Computed values

Q: What does PBEsol give for the densely packed step exposing a triangular microfacet (step B) on the (111) facet of Rh in Fm-3m, no. 225 (obtained from the unreconstructed stepped (331) surface with single-layer steps and 5.4 Å terraces) (remark: the same calculation in r2SCAN+rVV10 missed its lab check)?
A: The step energy per repeat unit along the edge is 535 meV and the formation energy per unit length of step edge is 200.6 meV/Å.

Q: What does PBEsol + Landauer transport give for the hcp Ru(0001) / L10 TiAl(101) junction (layers bottom-up, 4:2 surface cells, max. strain 2.7%, close-packed directions parallel) (remark: the same calculation in r2SCAN missed its lab check on sharp joins of pure metals; an idealized interface; its magnetic state is unsure)?
A: The RA is 1.01 fΩ m², the average probability that an electron coming from the lower Ru is reflected is 67.9 %, the mean electron reflection probability for incidence from the upper TiAl is 39.4 % and the Landauer–Büttiker conductance per unit area is 0.5329 ×10¹⁵ S/m².

Task: estimate the PBEsol (partly with r²SCAN force constants) + T-matrix and Boltzmann transport result for substitutional N in diamond (C) (charge 0, 1 unpaired e⁻, defect conc. 1E20/cm³) (remark: the same calculation in r2SCAN missed its lab check; leaves out scattering by the defect's spin or reorientation; from a small supercell, whose images affect the defect strongly).
Answer: average phonon-defect relaxation rate 1/τ at 4 THz, force-constant change only 0.097 ns⁻¹, average phonon-defect relaxation rate 1/τ at 6 THz, force-constant change only 0.54 ns⁻¹, average phonon-defect relaxation rate 1/τ at 8 THz, force-constant change only 2.0 ns⁻¹, average phonon-defect relaxation rate 1/τ at 12 THz, force-constant change only 17 ns⁻¹, average phonon-defect relaxation rate 1/τ at 16 THz, force-constant change only 60 ns⁻¹ and average phonon-defect relaxation rate 1/τ at 24 THz, force-constant change only 54 ns⁻¹

Q: What does rev-vdW-DF2//r²SCAN+rVV10 give for the reaction GeH4(g) → GeH3* + H* (dissociative adsorption; GeH3 goes to the C atom and H to the Si atom) at an atom of a step's edge and a top atom bonded to it (bare C and bare Si) on otherwise hydrogen-terminated 4H-SiC(0001) surface with steps one bilayer high (periodic surface cell, 2.62 nm²) (remark: not checked against measurements)?
A: The adsorption energy before reaction (negative if bound) is -0.44 eV, the E_rxn (product vs. separated reactants) is -2.31 eV and the reaction energy ΔE, separated reactants → product, at the most favorable site found is -2.91 eV.